DFT results

When Rh2AgZn9 in P4/mmm is calculated with r²SCAN, the absorption of a small sphere in water (400 to 700 nm) is 21 μm²/μm³ and the absorption of a small sphere in water (700 to 1350 nm) is 3.1 μm²/μm³. When monoclinic MnO7P2 in P21/c is calculated with r²SCAN+U, the mean Bader basin volume (Mn) is 6.5 Å³, the mean Bader basin volume (P) is 2.8 Å³ and the mean Bader basin volume (O) is 14.5 Å³.